Simulation summary

Task: estimate the RPA@r2SCAN result for HfPdPtAu (F222).
Answer: energy of mixing from HfPd2Au and HfPt2Au in the I4/mmm structure -12.68 meV/atom